According to PBEsol, ScIrSi3 (I4mm) has an enthalpy of formation of -0.68 eV per atom.

According to PET-MAD-S 1.6 (machine-learned potential), Pb3Sn2Se2Te3 (I4mm, No. 107) (ε = +3% along [110], all other strain components zero) has an energy difference ΔE with respect to the unstrained lattice of 8.318 meV atom⁻¹ and a longitudinal stress in uniaxial tension (+) or compression (−) of 2.629 GPa.

At the LDA level, IrAl3 (R-3m, No. 166) (-0.8% uniaxial strain parallel to [1-100]) shows a near-Fermi-level density of states (DOS, window half-width ≈ 0.2 eV) of 0.392 states/eV per atom.

At the PBE+U level, V4TlO10 (C2/m, No. 12) shows a maximum site-projected spin moment of 0.510 μ_B.